First-principles data

Cu$_3$La$_3$Sb$_4$ in R$\bar{3}$m, rhombohedral | r2SCAN+rVV10 | ΔH$_f$: -0.86 eV atom⁻¹
Ac$_3$KTe$_4$ in P6$_3$/mmc, hexagonal, (0001)-oriented surface | r2SCAN+rVV10 | specific surface energy: 0.43 J/m²
K$_2$Na$_6$Te$_6$Th in R$\bar{3}$, rhombohedral | r2SCAN+rVV10 | average surface energy γ$_{avg}$ of the Wulff particle: 0.33 J/m² | particle flatness (Wulff model): 1.29 | degree of elongation of the equilibrium particle shape: 1 | ECS sphericity: 0.87 | formation energy of a 5-nanometer particle: -1.137 eV atom⁻¹
CoNiSc in Imma, orthorhombic | r2SCAN | ρ$_{calc}$: 6.66 g/cc | atomization energy per atom: 4.82 eV atom⁻¹ | DOS at the Fermi level: 0.724 per eV per atom